First-principles data

formula; space group; case; method; remark; result
ScInS3; P3m1; -; PBE+D3(BJ); -; enthalpy of formation -1.2 eV per atom
Ge3SiC; R3m; -; GFN1-xTB (tight binding); -; lowest zone-centre optic mode frequency (negative when imaginary) 45.63 1/cm
GaAlP2; P-4m2; -0.8% biaxial strain in the (100) plane; GFN1-xTB (tight binding); -; "strain energy per atom 1.214 meV per atom; average in-plane stress (tensile positive) -1.119 GPa"
IrCoNiAl3; P4mm; at the lattice parameters of IrPtNiAl3; DFT (PBEsol); doubtful; unscreened plasma frequency along c 4.990 eV
AlRe3; Fm-3m; -; PET-MAD-S 1.6 (machine-learned potential); -; K0 285 GPa
In3PAs2; I-4m2; -; SevenNet-l3i5 (machine-learned potential); -; "Hill-averaged shear modulus GH 24.89 GPa; VRH Young's modulus 64.07 GPa; C11 85.15 GPa; C12 25.90 GPa; C13 37.69 GPa; C33 78.52 GPa"
Al4Ga2PNAs4; C222; -; SevenNet-0 (machine-learned potential); -; lowest zone-centre optic mode frequency (negative when imaginary) 68.79 1/cm
TaVN2; P4/mmm; -; revTPSS; doubtful; avg. Fermi velocity vF 5.208 10⁵ m/s